Calculated properties

crystal, space group, case, method, remark, result
VTa₂NbC₄ (vanadium tantalum niobium carbide), R-3m, "(11-20) surface, 6.2 Å thick", r2SCAN+SOC, -, density of states N(E) averaged over approximately EF ± 0.2 eV 0.463 states/eV per atom
Sc₂Pd₂Ge₃ (scandium palladium germanide), P2₁/m, "neutral antisite Ge on the Pd sublattice (GePd), 28-atom supercell, referenced to the pure elements", PET-MAD-S 1.6 (machine-learned potential), -, energy of formation 2.14 eV
CaLaPd₄Ga₂ intermetallic, -, "slab model of the (11-20) surface, ~9 Å thick, outermost Ca replaced by Ba", PBEsol, -, density of states N(E) averaged over approximately EF ± 0.2 eV 0.589 states/eV per atom
NiZnGa intermetallic, P4₂/mmc, "neutral antisite Zn on the Ni sublattice (ZnNi), 24-atom supercell, referenced to the pure elements", MACE-MPA-0 (machine-learned potential), -, energy of formation 1.39 eV
GaAlSeS, P-3m1, -, LDA, doubtful: it includes the strain energy of another functional's geometry, E_f -0.70 eV per atom
TaVCo intermetallic, P4/nbm, -, HSE12, -, density of states N(E) averaged over approximately EF ± 0.4 eV 0.560 states/eV per atom
Ga₃BN₂As₂, Cm, "neutral As monovacancy (VAs) (next to 2 B and 2 Ga), 32-atom supercell, referenced to the pure elements", r2SCAN+D3(BJ), -, energy of formation 2.64 eV
Fe₉Al₇In₅ intermetallic, P1, -, r2SCAN, -, E_f -0.04 eV per atom
TaNbMoP₃ (tantalum niobium molybdenum phosphide), Cm, "(010) surface, 9.8 Å thick", r2SCAN, -, workfunction 4.26 eV
ScRhCuAl intermetallic, F-43m, "(110) surface, 8.7 Å thick", HISS, -, density of states N(E) averaged over approximately EF ± 0.2 eV 0.420 states/eV per atom
AgIn5, -, "(010) film, about 13 Å thick, with Cd for the outermost In", PBEsol, doubtful, density of states N(E) averaged over approximately EF ± 0.2 eV 0.402 states/eV per atom
BaLuCuS₃ (barium lutetium copper sulfide), Cmcm, -, vdW-DF-cx, -, calculated band-gap energy 0.99 eV
MoSeTe, P6₃mc, "free-standing 2D crystal, 1L", CHGNet 0.3.0+D3(BJ) (machine-learned potential), -, cleavage energy 0.62 J/m^2
ordered Zn₀.₇₅Hg₀.₂₅S, P6₃mc, -, HSE12s, -, calculated band-gap energy 2.55 eV
MgNi5, -, "(010) film, about 11 Å thick, with Pd for the outermost Ni", HSE06, -, total magnetic moment per atom 0.39 μB/atom
MgZnS2, I-42d, "neutral Zn vacancy, 32-atom cell", r2SCAN, -, M_tot per cell 2 μB; maximum site-projected spin moment 0.321 μB
Mg₁₅Mn intermetallic, P-6m2, "neutral Mg monovacancy (VMg) (site 5 of 5), 48-atom simulation cell", rMS-RPBEl, -, density of states N(E) averaged over approximately EF ± 0.4 eV 0.405 states/eV per atom; spin polarisation in the vicinity of the Fermi level -16.38 %; maximum site-projected spin moment 4.043 μB
NbCuTe₂ (niobium copper telluride), P2₁/m, "(001) surface, 20.6 Å thick", PBEsol, -, workfunction 4.16 eV
TiMoSi (titanium molybdenum silicide), Pnma, "(001) surface, 16.1 Å thick", r2SCAN, -, average distance from each atom to its closest neighbor 2.514 Å; slab thickness d between the centres of the outermost atoms 14.39 Å; minimum atomic pair distance r_min 2.457 Å
Zr₄Ru intermetallic, I4/m, "neutral antisite Ru on the Zr sublattice (RuZr), 25-atom simulation cell", PBEsol, -, density of states N(E) averaged over approximately EF ± 0.4 eV 1.020 states/eV per atom
monoclinic CaGe₂O₅, -, "Ni atom occupying a Ge lattice site (NiGe) (6-fold site), substitution level 1/8", vdW-DF3-opt2, -, calculated highest occupied to lowest unoccupied eigenvalue gap 0.745 eV
Hg3As2Cl2, P-1, "neutral As vacancy, 35-atom cell", r2SCAN+D3(BJ), -, mean radial shift ⟨Δr⟩ of the defect's first neighbours (negative if inward) -0.368 Å; largest displacement of a host atom 2.207 Å
CdHgZn2Te4, Amm2, -, r2SCAN+rVV10, -, calculated largest spacing between adjacent energy levels near the Fermi level 0.786 eV; calculated highest occupied to lowest unoccupied eigenvalue gap 0.786 eV
In₃SeF₇, -, free-standing 2D crystal, HSE06, doubtful, valence band maximum below the vacuum level 8.32 eV